r2SCAN + a Boltzmann size-effect model predicts that Mg (I4/mmm, tetragonal) ((100)-oriented single crystal, current direction [001], completely diffuse boundary scattering at the surfaces) (remark: in this method it relaxed into a higher symmetry; the lattice has imaginary phonons at 295 K in one or more functionals) has a film resistivity ρ at t = 5 nm, T = 295 K of 10.9 uOhm cm, a film resistivity ρ at t = 10 nm, T = 295 K of 7.38 uOhm cm and a film resistivity ρ at t = 20 nm, T = 295 K of 5.39 uOhm cm.
r2SCAN + SOC + a Boltzmann size-effect model predicts that Nb2B3 (Cmcm, orthorhombic) (grain-boundary-free, perfectly rough surfaces (p = 0), orientationally averaged) (remark: not checked against measurements; its bulk resistivity comes from a calculation that missed its lab check) has a film resistivity ρ at t = 5 nm, T = 295 K of 23.7 uOhm cm, a film resistivity ρ at t = 10 nm, T = 295 K of 18.2 uOhm cm, a film resistivity ρ at t = 20 nm, T = 295 K of 15.3 uOhm cm and a film resistivity ρ at t = 50 nm, T = 295 K of 13.5 uOhm cm.
r2SCAN + a Boltzmann size-effect model predicts that Ag2ScAl (Fm-3m, cubic) ((111)-oriented single crystal, current direction [10-1], completely diffuse boundary scattering at the surfaces) (remark: not checked against measurements; its bulk resistivity comes from a calculation that missed its lab check) has a film resistivity ρ at t = 5 nm, T = 295 K of 36.0 uOhm cm, a film resistivity ρ at t = 10 nm, T = 295 K of 26.4 uOhm cm and a film resistivity ρ at t = 20 nm, T = 295 K of 21.5 uOhm cm.
r2SCAN + a Boltzmann size-effect model gives hcp Ca (P63/mmc) (averaged over orientations, single crystal with fully diffuse surfaces) a film resistivity ρ at t = 5 nm, T = 295 K of 23.9 uOhm cm, a film resistivity ρ at t = 10 nm, T = 295 K of 16.7 uOhm cm, a film resistivity ρ at t = 20 nm, T = 295 K of 12.6 uOhm cm and a film resistivity ρ at t = 50 nm, T = 295 K of 9.89 uOhm cm.